Calculated properties

Crystal	Case	Functional	Remark	Result
fluorinated m-HfO2(-111) at a coverage of 18.3 F atoms nm⁻²	C atom (bonded to H, C and 2 Co) of intact adsorbed dicobalt hexacarbonyl tert-butylacetylene, coverage 0.76 per nm²	r²SCAN+rVV10	the surface is metastable, as it has a lower form; a bond of the surface opens	internuclear distance of the carbon-hydrogen bond 1.08 Å; length of the C–C bond 1.34 Å; shortest C-Co bond distance 1.94 Å; d_max(C–Co) 1.96 Å; vertical position with respect to the top non-H surface atom prior to adsorption 4.2 Å
α-cristobalite SiO2(101) at a hydroxyl coverage of 4.9 nm⁻² (one OH per silanol Si)	reaction O-H* + Si(OMe)4 + MeNH2 → O-Si(OMe)3* + MeOH + MeNH2 (first ligand exchange), 1.63 nm² cell	HSE06-D3(BJ)//r²SCAN+rVV10	not checked against measurements	coadsorption energy of both molecules in the pre-reaction state, negative when bound -1.91 eV; reaction energy with reactants and products at infinite separation -0.81 eV; final-state energy with the by-product desorbed, referenced to the isolated reactants (best site found) -0.98 eV; reaction energy from isolated reactants to adsorbed products (before desorption) -2.30 eV; E_des, both gas-phase products 1.48 eV